First-principles data

tetragonal perovskite TiBaO₃
functional: G0W0@r2SCAN (with r2SCAN's spin-orbit coupling added)
calculated excess of the least direct gap over the band gap by G0W0 with spin-orbit coupling: 0.46 eV